DFT-HSE06 predicts that Al2MoW4 (space group R-3m) has a formation enthalpy of 0.05 eV per atom.

DFT-HSE06 predicts that NbTi2SiC4 (space group Pm) (remark: doubtful: the cells may differ in a second way, such as a distortion that only some of them made, so their differences needn't come from the stated change) has a formation enthalpy of -0.15 eV per atom.

DFT-r2SCAN predicts that Ag₂CaGeSi (space group I4mm) has a formation enthalpy of -0.31 eV per atom.

rVV10 gives AgHS (space group Aem2) a formation enthalpy of -0.16 eV per atom.

DFT-HSE06 predicts that Al9NiPt5 (space group R3) has a formation enthalpy of -1.07 eV per atom.

PET-MAD-S 1.6 (machine-learned potential) gives TaTi₂ (space group P6/mmm) a formation enthalpy of 0.03 eV per atom.

rev-vdW-DF2 gives GaHf₂C (space group R3̄m) (remark: doubtful: it includes the strain energy of another functional's geometry) a formation enthalpy of -0.89 eV per atom.

DFT-PBEsol gives CuCo₂NbTi (space group Pmc2₁) a formation enthalpy of -0.16 eV per atom.

DFT-r2SCAN gives orthorhombic lanthanum titanium trioxide (space group Pnma) a formation enthalpy of -3.51 eV per atom.

DFT (LDA) gives FeCoGaSi (space group F-43m) (remark: doubtful: it includes the strain energy of another functional's geometry) a formation enthalpy of -0.36 eV per atom.

DFT-r2SCAN predicts that HgCd₅Te₆ (space group P31m) has a formation enthalpy of -0.50 eV per atom.

DFT (LDA) gives Sn₂PdMg₂ (space group I4₁/amd) (remark: doubtful: it includes the strain energy of another functional's geometry) a formation enthalpy of -0.43 eV per atom.